DFT results

[DFT (PBE)] SnWO5 (Pm), -3.6% uniaxial strain along [001] (remark: doubtful): directionally averaged hole effective mass (harmonic mean) = 2.086 m_e
[GFN1-xTB (tight binding)] ordered W₀.₇₅Mo₀.₂₅S₂ (P6̄m2), (0001)-plane biaxial strain: +2.4%: directionally averaged hole effective mass (harmonic mean) = 0.631 m_e, strain-induced change in total energy = 13.33 meV per atom, average in-plane normal stress (+ tensile, − compressive) = 5.001 GPa
[rev-vdW-DF2] BaAl2HfO6 (P4/mmm): directionally averaged hole effective mass (harmonic mean) = 2.043 m_e
[DFT (PBEsol)] CuLaS₂ (P2₁/c), +2% [010] uniaxial strain: directionally averaged hole effective mass (harmonic mean) = 0.447 m_e, strain-induced change in total energy = 2.756 meV per atom, σ_uniaxial (tensile > 0) = 2.264 GPa
[DFT (PBEsol)] Li₄GeCO₆ (C2), P = 16 GPa: directionally averaged hole effective mass (harmonic mean) = 1.536 m_e
[DFT (PBEsol)] HfGeSi₂O₈ (P2/m): directionally averaged hole effective mass (harmonic mean) = 1.496 m_e
[DFT (LDA)] Bi2SSeTe, sheet: directionally averaged hole effective mass (harmonic mean) = 0.580 m_e
[LDA (VWN)] ordered LiCl₀.₈Br₀.₂ (I4/mmm): directionally averaged hole effective mass (harmonic mean) = 0.941 m_e
[r2SCAN+D3(BJ)] Al₄B₄N₇As (Pmm2): directionally averaged hole effective mass (harmonic mean) = 0.380 m_e
[DFT (PBEsol)] MoO₃, 2D form, +1.5% in-plane biaxial strain: directionally averaged hole effective mass (harmonic mean) = 1.216 m_e, strain-induced change in total energy = 3.145 meV per atom, average in-plane stress σ_2D (+ tensile, − compressive) = 2.306 N/m
[mBJ] SnC₂O₆ (C222): directionally averaged hole effective mass (harmonic mean) = 3.106 m_e
[SCAN] B₃P₂As (Imm2): directionally averaged hole effective mass (harmonic mean) = 0.274 m_e
[r2SCAN+D3(BJ)] Ga4Se3S (P3m1), -3% biaxial strain in the (0001) plane: directionally averaged hole effective mass (harmonic mean) = 0.410 m_e, strain-induced change in total energy = 19.35 meV per atom, average in-plane normal stress (+ tensile, − compressive) = -4.494 GPa
[DFT (PBEsol)] AlGa₂YP₄ (Pm): directionally averaged hole effective mass (harmonic mean) = 0.957 m_e
[WC] TiSnPb₂O₆ (Pm): directionally averaged hole effective mass (harmonic mean) = 0.590 m_e
[PBEsol+D3(BJ)] PbSi2C3 (Imm2), +2.4% uniaxial strain along [010], other dimensions held (remark: doubtful): directionally averaged hole effective mass (harmonic mean) = 0.866 m_e